Simulation summary

formula, system, method, remark, result
SiH₄(ad) on a Mo(110) slab preloaded with 1.7 acac ligands per nm², "1.75 nm² cell, acac: acetylacetonate", r2SCAN+rVV10//rev-vdW-DF2, "the same calculation in rev-vdW-DF2 missed its lab check on clean surfaces; the layer rearranges into a higher form than its reference, and a lower one may exist; an adsorbed state may be short-lived; it may split as it lands; the search may have missed a lower arrangement of the layer", "adsorption energy, with more negative values meaning stronger binding -2.66 eV"
"N adsorbed on Si(100)-(2×1):Br, one Br per dimer atom", coverage 0.85 per nm², HSE06-D3//r2SCAN+rVV10, "not checked against measurements; distant slab atoms move, so it may depend on the cell's size; a bond of the surface opens", Ead (negative values indicate attraction to the surface) -4.45 eV; ΔE_ads relative to ½ N₂(g) 0.45 eV
"pyridine adsorbed on bare tetragonal SrTiO3(001), SrO-ended", "coverage 0.83 per nm², intact", ωB97M-V//r2SCAN+rVV10, the real surface's reconstruction is left out, Ead (negative values indicate attraction to the surface) -0.77 eV
Ni(iPr-amd)2 adsorbed on Al-terminated NiAl(100), "iPr-amd: N,N'-diisopropylacetamidinate", rev-vdW-DF2, "this method missed its lab check; an adsorbed state has a lower form, perhaps behind a barrier; some starts fell apart, so it may be short-lived", "adsorption energy, with more negative values meaning stronger binding -1.11 eV; E_form using solid Ni and CH₄, NH₃ and H₂ gases as references 13.88 eV"
"EtOH adsorbed on GaN(0001), with H on three in four of the top Ga atoms", "coverage 0.95 per nm², intact", r2SCAN+rVV10, not checked against measurements; the slab has an unscreened polarization field, Ead (negative values indicate attraction to the surface) -1.61 eV
"SiH2(NHtBu)2 adsorbed on chlorinated rutile TiO2(110), with 2.6 terminal Cl and 2.6 bridging Cl per nm²", "coverage 0.44 per nm², intact", rev-vdW-DF2//r2SCAN+rVV10, "not checked against measurements; depends on the slab's thickness; at best metastable, as a reacted form is lower in r2SCAN+rVV10; a bond of the surface opens", Ead (negative values indicate attraction to the surface) -1.18 eV
(CH₃)₃CNH₂ adsorbed on Ru(0001) with an Cl precoverage of 5.9 nm⁻², 1.02 nm² cell, r2SCAN+rVV10//rev-vdW-DF2, the same calculation in rev-vdW-DF2 missed its lab check on clean surfaces, "adsorption energy, with more negative values meaning stronger binding -1.49 eV; change in E_ads with respect to the pristine surface (positive = less strongly bound) 0.16 eV"
IrF₆ adsorbate on the Si-terminated (011) surface of IrSi (axis setting b < a < c) precovered with 10.2 H atoms per nm², 1.57 nm² cell, rev-vdW-DF2, this method missed its lab check on clean surfaces, "adsorption energy, with more negative values meaning stronger binding -4.02 eV"
SiHCl₃ over fluorinated rutile SnO₂(110) bearing F at 4.7 nm⁻² in terminal and 4.7 nm⁻² in bridging sites, "coverage 0.78 per nm², intact", rev-vdW-DF2//r2SCAN+rVV10, "not checked against measurements; depends on the slab's thickness; at best metastable, as a reacted form is lower in r2SCAN+rVV10", Ead (negative values indicate attraction to the surface) -0.34 eV
"EtOH adsorbed on Ge(110), with one H on each top Ge atom", "coverage 0.74 per nm², intact", RPBE-D3//r2SCAN+rVV10, not checked against measurements, Ead (negative values indicate attraction to the surface) -0.25 eV
atomic iodine on Rh(111) at a preadsorbed hfac coverage of 1.3 nm⁻², "1.57 nm² cell, hfac: hexafluoroacetylacetonate", rev-vdW-DF2, this method missed its lab check on clean surfaces, "adsorption energy, with more negative values meaning stronger binding -3.48 eV"
Al(CH3CH(CH2)CH3)3 adsorbed on Al-terminated RuAl(100) precovered with 1.9 acac per nm², "1.61 nm² cell, acac: acetylacetonate", optB88-vdW//rev-vdW-DF2, the same calculation in rev-vdW-DF2 missed its lab check on clean surfaces, "adsorption energy, with more negative values meaning stronger binding -2.23 eV"
SiHCl₃ adsorbed on Co/Si-terminated CoSi(100) precovered with 1.3 iPr-amd per nm², "1.56 nm² cell, iPr-amd: N,N'-diisopropylacetamidinate", rev-vdW-DF2, this method missed its lab check on clean surfaces, "adsorption energy, with more negative values meaning stronger binding -0.47 eV"
"HCOOH adsorbed on fluorinated monoclinic ZrO2(-111), with 18.0 F per nm²", "coverage 0.75 per nm², intact", RPBE-D3//r2SCAN+rVV10, "not checked against measurements; the surface is metastable, as it has a lower form; a bond of the surface opens", Ead (negative values indicate attraction to the surface) -0.72 eV
HfCp2Cl2 adsorbed on Hf/N-terminated HfN(100), -, optB88-vdW//rev-vdW-DF2, the same calculation in rev-vdW-DF2 missed its lab check, "adsorption energy, with more negative values meaning stronger binding -2.00 eV; E_form using solid Hf and CH₄, HCl and H₂ gases as references 4.50 eV"
"CHF₃ on unpassivated, bare Pt(111)", "coverage 0.94 per nm², intact", rev-vdW-DF2, the same calculation in r2SCAN+rVV10 missed its lab check, Ead (negative values indicate attraction to the surface) -0.19 eV
"MeOH adsorbed on hydroxylated α-Al2O3(1-102), with 4.1 terminal OH and 4.1 bridging OH per nm²", "coverage 0.82 per nm², intact", RPBE-D3//r2SCAN+rVV10, not checked against measurements, Ead (negative values indicate attraction to the surface) -1.54 eV
HNMe2 adsorbed on α-cristobalite SiO2(101) with 4.9 Si-H per nm², "coverage 0.61 per nm², intact", RPBE-D3//r2SCAN+rVV10, not checked against measurements, Ead (negative values indicate attraction to the surface) -0.33 eV
I adatom on acetylacetonate-covered Ir(111) (3.1 ligands nm⁻²), "1.61 nm² cell, acac: acetylacetonate", RPBE//rev-vdW-DF2, the same calculation in rev-vdW-DF2 missed its lab check on clean surfaces; the layer has a lower arrangement that the search missed; the search may have missed a lower arrangement of the layer, "adsorption energy, with more negative values meaning stronger binding -1.29 eV"
NiCl₂ on nickel-terminated δ-Ni₂Si(100) (axes b < a < c) with a pre-existing chlorine coverage of 5.7 atoms per nm², 1.05 nm² cell, rev-vdW-DF2, this method missed its lab check on clean surfaces; an adsorbed state may be short-lived; it may split as it lands, "adsorption energy, with more negative values meaning stronger binding -3.30 eV; change in E_ads with respect to the pristine surface (positive = less strongly bound) 0.59 eV"
CH₃* on Si-terminated C54-TiSi₂(111) precovered by Cl* at 10.3 nm⁻², 1.36 nm² cell, optB88-vdW//rev-vdW-DF2, the same calculation in rev-vdW-DF2 missed its lab check on clean surfaces; the surface itself rearranges; the layer rearranges into a lower form than its reference; an adsorbed state may be short-lived; the layer has a lower arrangement that the search missed; may include a further rebuilding of the surface, "adsorption energy, with more negative values meaning stronger binding -1.85 eV"
WF₆ adsorbate on a tetragonal WSi₂(112) slab with Si termination and a pre-existing F adlayer of 14.5 atoms nm⁻², 1.24 nm² cell, rev-vdW-DF2, this method missed its lab check on clean surfaces; the surface itself rearranges; the layer rearranges into a lower form than its reference; may include a further rebuilding of the surface, "adsorption energy, with more negative values meaning stronger binding -0.38 eV"
TaCl₅ adsorbed on fluorinated bixbyite Y₂O₃(111) with 3.1 bridging F per nm², "coverage 0.52 per nm², intact", ωB97M-V//r2SCAN+rVV10, not checked against measurements, Ead (negative values indicate attraction to the surface) -3.40 eV
adsorbed TaCl₅ on clean AlN(10-10), "coverage 1.08 per nm², intact", rev-vdW-DF2//r2SCAN+rVV10, "not checked against measurements; partly dissociated, with a bond stretched by over 18%; at best metastable, as a reacted form is lower in r2SCAN+rVV10", Ead (negative values indicate attraction to the surface) -5.14 eV
Si₂H₆ adsorbed on the CH₂CHCH₂-precovered Si-terminated NiSi₂(111) surface (5.2 CH₂CHCH₂/nm²), 1.15 nm² cell, r2SCAN+rVV10//rev-vdW-DF2, the same calculation in rev-vdW-DF2 missed its lab check on clean surfaces; the surface itself rearranges; the layer rearranges into a lower form than its reference; the search may have missed a lower arrangement of the layer, "adsorption energy, with more negative values meaning stronger binding -0.43 eV; change in E_ads with respect to the pristine surface (positive = less strongly bound) -0.08 eV"
CoCp(CO)2 adsorbed on a free monolayer of h-BN, "coverage 0.74 per nm², intact", RPBE-D3//r2SCAN+rVV10, not checked against measurements, Ead (negative values indicate attraction to the surface) -0.47 eV
SiH₃N(CH₃)₂ adsorbed on the CH₃-precovered Si-terminated TaSi₂(10-12) surface (7.9 CH₃/nm²), 1.53 nm² cell, optB88-vdW//rev-vdW-DF2, the same calculation in rev-vdW-DF2 missed its lab check on clean surfaces; the surface itself rearranges; an adsorbed state may be short-lived; it may split as it lands; the layer has a lower arrangement that the search missed, "adsorption energy, with more negative values meaning stronger binding -0.62 eV"
adsorbed CH₃NCH₂ on Si-terminated Mo₃Si(110) carrying 11.8 pre-adsorbed O per nm², 1.35 nm² cell, r2SCAN+rVV10//rev-vdW-DF2, "the same calculation in rev-vdW-DF2 missed its lab check on clean surfaces; the surface itself rearranges; the layer rearranges into a higher form than its reference, and a lower one may exist; the layer has a lower arrangement that the search missed", "adsorption energy, with more negative values meaning stronger binding -2.65 eV"
"HNMe2 adsorbed on fluorinated wurtzite ZnO(0001), with 5.6 bridging F per nm²", "coverage 0.92 per nm², intact", r2SCAN+rVV10, not checked against measurements; the slab has an unscreened polarization field; a bond of the surface opens, Ead (negative values indicate attraction to the surface) -1.68 eV
chlorotrimethylsilane on the clean Ag(111) surface, "coverage 0.87 per nm², intact", rev-vdW-DF2, the same calculation in r2SCAN+rVV10 missed its lab check, Ead (negative values indicate attraction to the surface) -0.41 eV
adsorbed HCOOH on clean In₀.₅Ga₀.₅As(110), "coverage 0.69 per nm², intact", rev-vdW-DF2//r2SCAN+rVV10, the same calculation in r2SCAN+rVV10 missed its lab check; the alloy is an ordered stand-in, Ead (negative values indicate attraction to the surface) -0.69 eV
SiH₄ adsorbate on the Si-terminated (011) surface of PtSi (axis setting b < a < c) precovered with 10.1 F atoms per nm², 1.58 nm² cell, rev-vdW-DF2, this method missed its lab check on clean surfaces; the surface itself rearranges; the layer rearranges into a lower form than its reference; an adsorbed state may be short-lived; it may split as it lands; the layer has a lower arrangement that the search missed; may include a further rebuilding of the surface, "adsorption energy, with more negative values meaning stronger binding -0.14 eV; change in E_ads with respect to the pristine surface (positive = less strongly bound) 0.08 eV"